## Sr$_{3}$Au$_{3}$Sn [C2/m, No. 12]
r2SCAN results
plasma frequency: 2.81 eV
rms Fermi velocity: 4.24 ×10⁵ m/s
resistivity times mean free path: 28.2 ×10⁻¹⁶ Ω m²
lowest plasma frequency: 1.66 eV
highest plasma frequency: 3.36 eV
resistivity times mean free path along best axis: 19.1 ×10⁻¹⁶ Ω m²

## EuPdIn2 [Cmcm]
r2SCAN results
resistivity times mean free path along worst axis: 18.9 ×10⁻¹⁶ Ω m²
spin polarisation of current: -17 %

## V$_{6}$NiIr$_{5}$ [P2/m, No. 10]
r2SCAN results
mean Bader charge (V): 1.14 e
mean Bader charge (Ni): -0.46 e
mean Bader charge (Ir): -1.28 e

## MnTiO4 [P2/c]
r²SCAN+U results
hole mass (at 16° from [101]): 1.7 m_e
hole mass (at 10° from [10−1]): 4.2 m_e
hole mass (along b): 15 m_e

## WO$_{2}$ [P4$_{2}$/mnm, No. 136]
HSE06 results
sizes of the largest moments within atomic spheres (W): 0.98 μB

## Ba2Au3As [Fmmm]
r2SCAN results
electrons per atom (filled shells, Ba 5p): 6.0
band centre from the Fermi level (filled shells, Ba 5p): -13.88 eV
electrons per atom (filled shells, Au 5d): 9.8
band centre from the Fermi level (filled shells, Au 5d): -4.52 eV
electrons per atom (filled shells, As 4s): 1.8
band centre from the Fermi level (filled shells, As 4s): -10.68 eV

## AcRuSbO [P4/nmm]
r2SCAN results
nearest neighbours (Ac–O): 2.49 Å
nearest neighbours (Ru–Sb): 2.58 Å

## Ag$_{3}$Zn$_{13}$ [Amm2, No. 38]
r2SCAN results
unscreened plasma energy of free electrons: 7.91 eV
least unscreened plasma energy over polarisations: 7.68 eV
lowest plasmon: 11.16 eV
plasmonic quality −ε1/ε2 at 633 nm: 2.3
sunlight absorbed by an opaque piece: 13 %
daylight through a 10 nm film: 19 %